Computed values

Within r2SCAN+rVV10, La2TiS5 (Pnma) (no spin) is found to have a density of 4.82 g/cm³ and a cohesive energy of 5.75 eV/atom. Within r2SCAN+U, triclinic MgCoO$_{3}$ (#2) is found to have a bulk modulus of 184 GPa. Within r2SCAN, SrLaAlTcO6 (P2/m) is found to have a volume of 11.7 Å³ per atom. triclinic C$_{14}$H$_{6}$N$_{6}$Se (#2) was studied in HSE06, where its theoretical band gap equals 1.07 eV. CoO2 (Ia-3) was studied in r2SCAN+U, where its formation energy equals -0.64 eV per atom. Within r2SCAN+rVV10, Ag3As2 (P4/mmm) is found to have a formation energy of 0.14 eV per atom. LiPbMnTa2S5 (P3m1) was studied in r2SCAN, where its theoretical band gap equals 0.00 eV. tetragonal TiNbMn$_{4}$Sb$_{2}$ (#123) was studied in r2SCAN, where its density equals 7.38 g/cm³, its energy above competing phases equals 115 meV/atom, its cohesive energy equals 3.78 eV/atom and its states at Fermi level equals 0.67 per eV per atom. Within r2SCAN, orthorhombic MnCo$_{3}$Ni$_{4}$Ge$_{4}$ (#58) is found to have a volume of 11.8 Å³ per atom. Within r2SCAN+U, rhombohedral KMn$_{4}$F$_{12}$ (#148) is found to have a volume of 14.6 Å³ per atom. trigonal RhSCl (#156) was studied in AMSET (on r2SCAN's bands), where its mobility of electrons in the cell equals 18.1 cm²/(V s) and its mobility of holes in the cell equals 9.2 cm²/(V s). triclinic La$_{3}$CuO$_{5}$ (#1) was studied in r2SCAN, where its magnetic moment equals 0.00 μB per atom. the trigonal ZrMnBe$_{2}$B$_{2}$(01$\bar{1}$1) surface (#164) was studied in r2SCAN, where its surface energy equals 2.40 J/m². Mg7Mn5V4O16 (R3m) was studied in r2SCAN+U, where its shear modulus equals 97 GPa and its Young's modulus equals 244 GPa. Within r2SCAN+rVV10, Ru3S5F2 (Pc) is found to have a magnetic moment of 0.00 μB per atom. PrCu3ScTc3O12 (R-3) was studied in r2SCAN+U+rVV10, where its formation energy equals -2.03 eV per atom.